Simulation summary

gas-phase dissociative electron attachment e⁻ + CF3C≡CF → CF3 + C2F⁻, parent molecule: tetrafluoropropyne by PBE0-D3(BJ)//ωB97X-D3(BJ) (remark: not checked against measurements) => thermodynamic energy threshold E_thr at 0 K 2.23 eV
4H-SiC (P63mc), B on Si's site next to interstitial H, 4H polytype, charge 0, C3v symmetry, atom: the defect's H, with 1 C as neighbours by DFT-r2SCAN => highest local vibrational mode (LVM) frequency with only this atom allowed to move 2975 cm-1, ν̃_E (intermediate-stiffness axis, all other atoms fixed) 620 cm-1, lowest principal Einstein frequency of the atom with the rest of the lattice held fixed 616 cm-1
gas-phase DEA reaction SiHFCl2 + e⁻ → SiHFCl + Cl⁻ by ωB97M-V//ωB97X-D3(BJ) (remark: not checked against measurements) => thermodynamic energy threshold E_thr at 0 K 1.35 eV
reaction cymene* → cyclo[C(CH(CH2)(CH3))CHCHC(CH3)CHCH]* + H* on Ru(10-15), cymene: p-cymene by rev-vdW-DF2 (remark: not checked against measurements) => reaction energy relative to isolated adsorbed species, without coadsorbate interactions -0.39 eV
surface decomposition of SiBr3I* to SiBr2I* + Br* on the Si termination of tetragonal-phase WSi2(112) by RPBE//rev-vdW-DF2 (remark: not checked against measurements; an adsorbate has partly split) => reaction energy relative to isolated adsorbed species, without coadsorbate interactions -1.47 eV
zinc-blende InSb (F-43m), interstitial Cr by DFT-HSE06 (remark: this charge state isn't settled) => nearest-neighbour Cr–Sb distance, charge state +1 2.85 angstrom
SiH3F adsorbed on Si-terminated hexagonal MoSi2(10-11) by rev-vdW-DF2 (remark: this method missed its lab check on binding energies) => Gibbs free energy change on adsorption (harmonic) at 200 °C and 10 Pa 0.78 eV, Gibbs free energy change on adsorption (harmonic) at 300 °C and 10 Pa 0.98 eV, Gibbs free energy change on adsorption (harmonic) at 400 °C and 10 Pa 1.18 eV
[Zr(C3H2O4)(OH)3(H2O)]- (solvent: water), distorted octahedral, singlet, ligand bound by 2 carboxyl O; ligand, in any protonation state: malonate by ωB97M-V/SMD//B3LYP-D4 with no outer waters => Zr charge in Knizia's intrinsic atomic orbital scheme 1.70 e, intrinsic atomic orbital charge on the malonate ligand -1.40 e, average net charge per OH⁻ ligand from IAO population analysis -0.48 e, aqua ligand charge (IAO) 0.15 e, highest IAO charge on any H atom 0.433 e
CuAu-I ordered InGaAs2, carbon atom occupying an arsenic lattice site (C(As)), In and Ga in alternate (001) planes (the real alloy is mostly random), charge -1, C2v symmetry, local vibrational mode: the 3rd highest of 3 by DFT-r2SCAN => harmonic frequency 512 cm-1, harmonic mode frequency ω (64-site supercell, Brillouin zone sampled at one point) 503 cm-1, harmonic vibrational wavenumber after ¹²C → ¹³C isotopic substitution of the defect's C 493 cm-1
unimolecular decomposition of GeHBr3(g) to GeHBr2(g) and Br(g) by ωB97M-V//ωB97X-D3(BJ) (remark: not checked against measurements) => bond dissociation energy at 0 K 3.19 eV
SiCl3N(C(CH3)(NCH3))(CH3)* → Me-amd* + SiCl3* on the Si-terminated CoSi2(111) surface, Me-amd: N,N'-dimethylacetamidinate by optB88-vdW//rev-vdW-DF2 (remark: not checked against measurements; a lower, chelated state may have been missed) => reaction energy relative to isolated adsorbed species, without coadsorbate interactions -1.17 eV
NH-terminated TiN(111) (a full NH monolayer on the sites of the next N layer), HfCl4 adsorbed, simulation cell cross-section 0.93 nm² by transition-state theory on optB88-vdW//r²SCAN+rVV10 (remark: not checked against measurements) => Ea(molecular desorption, 250 °C) in the Arrhenius rate law 1.33 eV, log10 of the first-order rate constant for molecular desorption in s⁻¹ at 150 °C 1.9, log10 of the first-order rate constant for molecular desorption in s⁻¹ at 250 °C 5.0, log10 of the first-order rate constant for molecular desorption in s⁻¹ at 350 °C 7.0, log10 of the first-order rate constant for molecular desorption in s⁻¹ at 450 °C 8.4
intermediate in the aqueous cleavage of the Si-Si bond of SiH2(OH)-Si(SiH3)(GeH3)2 (a cluster model of SiGe) by water, 3 further explicit waters, in pure water, direct path with no adduct; at this point: with the bond broken and a new group on the center by B3LYP-D4/C-PCM => Si(central)–Si(leaving) bond length 4.816 angstrom
vacancy-compensated Dy-doped Pca2₁ HfO2, Dy on 6.25% of cation sites and vacancies on 1.56% of O sites, fully relaxed Hf30Dy2O63 supercell, one special quasi-random structure by r²SCAN+rVV10 (remark: not checked against measurements) => isotropic aggregate bulk modulus, (KV + KR)/2 219 GPa, shear modulus G (VRH) 110 GPa
Y-doped layered hexagonal Zn0.67Mg0.33O with charge-compensating cation vacancies (Y on 8.33%, vacancies on 4.17% of cation sites), layers held flat, fully relaxed Zn26Mg16Y4O48 supercell, one special quasi-random structure by r²SCAN+rVV10 => volume per cation 22.83 Å3, axial ratio 1.245
beta-silicon nitride, interstitial titanium atom (Ti(i)), charge +1, spin 3/2, about S6 symmetry, nucleus: Si with 4 N at 1.73 to 1.74 Å, 4.53 Å from the atom with the most spin, mean of 6 alike by DFT-HSE06 (remark: the isotropic part lacks core polarization) => ²⁹Si HFC Axx (principal value of smallest magnitude) -0.39 MHz, median-magnitude eigenvalue of A(²⁹Si) -0.70 MHz, ²⁹Si principal hyperfine coupling constant of largest magnitude -0.87 MHz